Q: What does WC give for a Co-for-Pd substitution in trigonal Ni2Pd (space group P-3m1, no. 164) (25% Co-doped)?
A: The average DOS within approximately ±0.4 eV of the Fermi level is 1.431 states/eV per atom, the DOS spin polarization near EF is -69.79 %, the net magnetic moment of the simulation cell (spin only) is 8.02 μ_B and the maximum site-projected spin moment is 1.819 μ_B.